Simulation summary

CsGeI2Br (Pmmm) / GGA-PBEsol / computed band gap: 1.65 eV
KLiTa2S6 (R3) / PBE0@PBE / computed band gap: 1.98 eV